Computed values

Hf8NiPd (space group P4/mmm, tetragonal), uniaxially strained by +2% along [110]; GGA-PBEsol; density of states within about 0.2 eV of the Fermi level 1.024 states/eV per atom; energy relative to the unstrained cell 2.531 meV/atom; uniaxial stress, positive in tension 1.988 GPa
UPtGe (space group P-62m, hexagonal); BLYP+SOC; density of states within about 0.2 eV of the Fermi level 1.715 states/eV per atom; largest spin moment on one atom 1.829 μB; largest orbital moment on one atom, in size 2.078 μB